formula & system & functional & remark & result \\
\hline
amorphous InGaZnO₄ cooled from the melt at 3 K/ps & Zn atom (bonded to 4 O; 3.79 Å from the defect) at an O vacancy holding one H (charge -1; as H on metal; the missing O was bonded to 1 In and 2 Ga; nearest metals Ga at 1.6 Å, In at 1.6 Å, Ga at 2.2 Å, In at 3.1 Å and Ga at 3.6 Å) & HSE06 on r²SCAN geometries & such values missed their lab check; a learned potential made the glass; metals trap two of the electrons, and in HSE06 such forms are almost never as stable as charge +1 & QCC C_Q for Zn-67 24.5 MHz \\
amorphous indium gallium zinc oxide with an atomic ratio of In:Ga:Zn = 3:1:1 & Zn atom (neighbours O at 1.93, 2.08, 2.12 and 2.12 Å; H at 1.78 Å; nearest metal In at 3.08 Å; 1.78 Å from the defect) at an O vacancy holding two H (charge 0; as two H on metals; the missing O was bonded to 2 In and 2 Zn; nearest metals Zn at 1.9 Å, In at 2.2 Å, Zn at 2.5 Å, In at 2.5 Å and Zn at 3.0 Å) & DFT-r2SCAN & such values missed their lab check; a learned potential made the glass; the sign means little, as η is near 1 & QCC C_Q for Zn-67 21.0 MHz; η_Q 1 \\
amorphous indium gallium zinc oxide with an atomic ratio of In:Ga:Zn = 4:1:1 & Zn atom (neighbours O at 1.92, 1.97, 2.03 and 2.44 Å; nearest metal Zn at 2.84 Å; 3.95 Å from the defect) at an O vacancy (charge +2; the missing O was bonded to 3 In and 1 Ga; nearest metals Ga at 1.6 Å, In at 2.1 Å, In at 2.5 Å, In at 2.8 Å and In at 3.3 Å) & DFT-r2SCAN & such values missed their lab check; a learned potential made the glass & QCC C_Q for Zn-67 36.7 MHz; η_Q 0.19 \\
amorphous InZnO_x (In/Zn = 1/2) & Zn atom (bonded to 4 O; 3.84 Å from the defect) at an O vacancy (charge +2; the missing O was bonded to 3 In and 2 Zn; nearest metals Zn at 2.2 Å, In at 2.4 Å, In at 2.4 Å, Zn at 2.4 Å and In at 2.6 Å) & DFT-r2SCAN & such values missed their lab check; a learned potential made the glass & QCC C_Q for Zn-67 31.4 MHz; η_Q 0.23 \\